Calculated properties

| Formula | Space group | System | observed | Theory | Remark | Result |
|---|---|---|---|---|---|---|
| orthorhombic Ca2 O4 Sn1 | Pbam, no. 55 | Nb replacing Sn (Nb<sub>Sn</sub>), on 1 of 4 sublattice sites | - | DFT-r2SCAN | - | cell length a 5.722 Å; lattice constant b 9.672 Å; c lattice constant 3.288 Å; doped-site bond distance d<sub>avg</sub>, averaged over the 6 nearest neighbours 2.086 Å; atomic volume change ΔΩ/Ω<sub>0</sub> -0.174 % |
| (001) orthorhombic Ir2 Rh1 surface | Immm, no. 71 | 16.2 Å thick film | - | DFT-HSE06 | - | workfunction 4.74 eV |
| orthorhombic Ba1 Hg2 | Imma, no. 74 | - | - | DFT-r2SCAN | - | electronic DOS in a window of about ±0.4 eV centered on the Fermi energy 0.707 states/eV per atom |
| rhombohedral Cs1 F6 Pt1 | R-3m, no. 166 | - | - | PET-MAD-S 1.6 (machine-learned potential) | - | volume 18.4 Å³ per atom |
| (110) tetragonal C4 Nb1 Ta2 Ti1 surface | P4/mmm, no. 123 | 6.6 Å thick film | - | PET-OMat-S (machine-learned potential) | - | E<sub>surf</sub> 1.32 J m-2 |
| monoclinic Bi2 Ge3 Te6 | Cm, no. 8 | Se replacing Te (Se<sub>Te</sub>) (site 4 of 6), on 1 of 18 sublattice sites | - | MACE-MPA-0 (machine-learned potential) | doubtful: it includes the strain energy of another functional's geometry | energy of substitution -0.27 eV |
| AuAg4In7 | Amm2 | - | - | v2-sregTM | - | electronic DOS in a window of about ±0.4 eV centered on the Fermi energy 0.378 states/eV per atom |
| tetragonal Am1 Cl1 O1 | P4/nmm, no. 129 | I replacing Cl (I<sub>Cl</sub>), on 1 of 8 sublattice sites | - | DFT-HSE06 | - | net μ<sub>spin</sub> per cell 48 μ_B; largest on-site spin moment 5.977 μ_B |
| Ta2W2MoS10 | - | neutral Ta-on-W antisite (site 1 of 2) in a sheet, 30-atom cell | - | DFT-HSE06 | - | calculated widest band gap in the vicinity of the Fermi level 1.353 eV; calculated energy gap between occupied and unoccupied states 0.000 eV |
| orthorhombic Cd1 K1 Sn1 Te4 Tl1 | I222, no. 23 | - | - | DFT-PBEsol | - | E<sub>form</sub> -0.45 eV per atom |
| cubic C2 Ge1 N4 | Pn-3m, no. 224 | - | - | TPSS | - | E<sub>form</sub> 0.27 eV per atom |
| wurtzite-stannite Cu<sub>2</sub>CdGeS<sub>4</sub> | Pmn2<sub>1</sub>, no. 31 | As replacing S (As<sub>S</sub>) (site 2 of 3), on 1 of 16 sublattice sites | undoped Cu2CdGeS4 (orthorhombic, Pmn21): band gap = 2.05 eV | DFT-PBEsol | - | calculated widest band gap in the vicinity of the Fermi level 0.302 eV; calculated energy gap between occupied and unoccupied states 0.000 eV |
| tetragonal C2 Mg1 | P4<sub>2</sub>/mnm, no. 136 | Re replacing Mg (Re<sub>Mg</sub>), on 1 of 16 sublattice sites | - | DFT-r2SCAN | - | net μ<sub>spin</sub> per cell 1 μ_B |
| orthorhombic Ba1 Ge1 Pt4 Sb3 Sr1 | I2<sub>1</sub>2<sub>1</sub>2<sub>1</sub>, no. 24 | - | - | DFT-r2SCAN | - | E<sub>form</sub> -0.87 eV per atom |
| orthorhombic C2 Ge3 Si3 | Pmm2, no. 25 | neutral missing Si atom (v<sub>Si</sub>) (site 2 of 3), 32-atom cell, chemical potentials of the pure elements | - | BLYP | doubtful: it includes the strain energy of another functional's geometry | energy of formation -0.47 eV |
| (100) orthorhombic Cu2 La2 O5 surface | Pbam, no. 55 | 5.4 Å thick film | - | HSE03 | doubtful: it includes the strain energy of another functional's geometry | E<sub>surf</sub> 1.38 J m-2 |